We ran scalar-relativistic ωB97M-V on a free pair of neutral lutetium atoms (lowest-lying state found, unrestricted orbitals) (remark: unlike r2SCAN's) and found that its number of excess majority-spin electrons at a distance of 1.2 Å is 4, its number of excess majority-spin electrons at a distance of 1.8 Å is 0.00, its number of excess majority-spin electrons at a distance of 2 Å is 2, its number of excess majority-spin electrons at a distance of 2.2 Å is 2 and its number of excess majority-spin electrons at a distance of 2.4 Å is 0.00.